trigonal TiWSe2Te2 (P3m1) / DFT (PBEsol) (remark: doubtful: it includes the strain energy of another functional's geometry) / formation energy per atom -0.50 eV per atom
tetragonal Ca3ZnAg2 (P4/mmm) / PET-MAD-S 1.6 (machine-learned potential) / formation energy per atom -0.27 eV per atom
tetragonal ZnTaNO2 (I4/mcm) / mBEEF / formation energy per atom -1.45 eV per atom
tetragonal Ba2Ca3Bi2O2 (P-4m2) / DFT (LDA) / formation energy per atom -1.90 eV per atom
tetragonal ordered In0.8Al0.2Sb (I-4m2) / PBEsol+SOC (remark: doubtful: it includes the strain energy of another functional's geometry) / formation energy per atom -0.07 eV per atom
Mg4CdZnO6 (Pm) / DFT (r2SCAN) / formation energy per atom -2.27 eV per atom
monoclinic Rb2AuAgTe2 (C2/m) / r2SCAN+D4 (remark: doubtful: it includes the strain energy of another functional's geometry) / formation energy per atom -0.71 eV per atom
Mg3Zn2Ag3 (P-62m) / OFR2 (remark: doubtful: it includes the strain energy of another functional's geometry) / formation energy per atom -0.08 eV per atom
tetragonal SrRuIrSi2 (I-4m2) / DFT (r2SCAN) / formation energy per atom -0.87 eV per atom
Zr2AgAl (Pmm2) / PET-MAD-S 1.6 (machine-learned potential) (remark: doubtful: it relaxed to a cell whose proportions differ from the given one's by over 8%) / formation energy per atom -0.23 eV per atom
trigonal VW2 (P-3m1) / hybrid DFT (HSE06) (remark: doubtful: it includes the strain energy of another functional's geometry) / formation energy per atom -0.10 eV per atom
monoclinic Y6CrIn2N3 (C2/m) / DFT (r2SCAN) / formation energy per atom -1.04 eV per atom
orthorhombic ordered Ta0.5Nb0.5W (Imm2) / DFT (PBEsol) / formation energy per atom -0.08 eV per atom
BaSrSn2Te4 (P2/m) / r2SCAN+SOC / formation energy per atom -1.09 eV per atom
Li2CdSiSe3Te (Cm) / PET-OMat-S (machine-learned potential) / formation energy per atom -0.75 eV per atom
tetragonal ordered SrSi0.5Ge0.5N2 (I-4) / AM05 (remark: doubtful: it includes the strain energy of another functional's geometry) / formation energy per atom -0.87 eV per atom
TaZr2S5Se (P3m1) / SevenNet-l3i5 (machine-learned potential) (remark: doubtful: it includes the strain energy of another functional's geometry) / formation energy per atom -1.19 eV per atom
rhombohedral LaSc2AlN4 (R3m) / PET-OMAD-S (machine-learned potential) / formation energy per atom -1.50 eV per atom
orthorhombic Y2ZnAl (Imm2) / vdW-DF3-opt1 / formation energy per atom -0.36 eV per atom
Ti2VPt (P4/mmm) / r2SCAN+SOC / formation energy per atom -0.57 eV per atom
Rb3Tl2InO6 (C2/m) / DFT (r2SCAN) / formation energy per atom -1.33 eV per atom
cubic Rb4HI3 (Pm-3m) / DFT (PBEsol) / formation energy per atom -1.22 eV per atom
Pt3Ag (P-6m2) / hybrid DFT (HSE06) / formation energy per atom 0.00 eV per atom
MgCN2 (R-3m) / hybrid DFT (HSE06) (remark: doubtful: it includes the strain energy of another functional's geometry) / formation energy per atom -0.64 eV per atom; vs observed: formation enthalpy -60.3 kcal/mol (298 K)
Mg6AgSn (P4/mmm) / hybrid DFT (HSE06) / formation energy per atom -0.10 eV per atom
rhombohedral Ag3NO3S (R3c) / r2SCAN+rVV10 / formation energy per atom -0.48 eV per atom
RbAlAsH (P3m1) / RPA@r2SCAN / formation energy per atom -0.60 eV per atom
trigonal Rh2In2Sn (P-3m1) / BLYP / formation energy per atom -0.25 eV per atom
trigonal Ti5NbAl2C4 (P3m1) / SevenNet-l3i5 (machine-learned potential) / formation energy per atom -0.80 eV per atom
MgAu2SiTe4 (I-42m) / DFT (r2SCAN) / formation energy per atom -0.26 eV per atom
Ru2IrSi3 (P4/mmm) / DFT (LDA) / formation energy per atom -0.56 eV per atom
rhombohedral TiNbC2 (R3m) / hybrid DFT (HSE06) / formation energy per atom -0.64 eV per atom